Task: estimate the the study of doping limits (r2SCAN, against HSE06's band edges) result for MgCd5Sn6As12 (space group C2).
Answer: p-type doping limit above the valence-band top 0.09 eV and n-type doping limit below the conduction-band bottom -0.76 eV

Task: estimate the the study of doping limits (r2SCAN+rVV10, against HSE06's band edges) result for BiCu6Mg4SbO12 (space group P-31m).
Answer: p-type doping limit above the valence-band top -0.11 eV

Task: estimate the the study of doping limits (r2SCAN+rVV10, against HSE06's band edges) result for SnSi7 (space group P6_3mc).
Answer: p-type doping limit above the valence-band top -1.50 eV and n-type doping limit below the conduction-band bottom -1.05 eV

Task: estimate the the study of doping limits (r2SCAN, against HSE06's band edges) result for CaZrN2 (space group R-3m).
Answer: p-type doping limit above the valence-band top 0.55 eV and n-type doping limit below the conduction-band bottom -1.07 eV

Q: What does the study of doping limits (r2SCAN, against HSE06's band edges) give for ZnGaZrN3 (space group P6_3mc)?
A: The p-type doping limit above the valence-band top is 1.48 eV, the n-type doping limit below the conduction-band bottom is 0.65 eV and the lower doping limit is 0.65 eV.

Q: What does the study of doping limits (r2SCAN, against HSE06's band edges) give for LiAg3Mg4Zn4Al4O16 (space group P1)?
A: The p-type doping limit above the valence-band top is 1.02 eV, the n-type doping limit below the conduction-band bottom is 1.14 eV and the lower doping limit is 1.02 eV.

Task: estimate the the study of doping limits (r2SCAN+rVV10, against HSE06's band edges) result for weberite Cd2Sb2O7.
Answer: p-type doping limit above the valence-band top 0.96 eV and n-type doping limit below the conduction-band bottom -1.41 eV

Q: What does the study of doping limits (r2SCAN, against HSE06's band edges) give for LiSbO3 (space group R3c)?
A: The p-type doping limit above the valence-band top is 1.64 eV and the n-type doping limit below the conduction-band bottom is -0.72 eV.

Q: What does the study of doping limits (r2SCAN+rVV10, against HSE06's band edges) give for chalcopyrite CuAlS2 (space group I-42d)?
A: The p-type doping limit above the valence-band top is -0.29 eV and the n-type doping limit below the conduction-band bottom is 1.47 eV.

Q: What does the study of doping limits (r2SCAN+rVV10, against HSE06's band edges) give for CsScSeS (space group R3m)?
A: The p-type doping limit above the valence-band top is -0.14 eV, the n-type doping limit below the conduction-band bottom is -0.05 eV and the higher doping limit is -0.05 eV.

Q: What does the study of doping limits (r2SCAN, against HSE06's band edges) give for Sc2S3 (space group Pnma)?
A: The p-type doping limit above the valence-band top is 0.33 eV and the n-type doping limit below the conduction-band bottom is -0.33 eV.

Q: What does the study of doping limits (r2SCAN, against HSE06's band edges) give for HgInPSe (space group Pmn2_1)?
A: The p-type doping limit above the valence-band top is 0.91 eV and the n-type doping limit below the conduction-band bottom is -0.42 eV.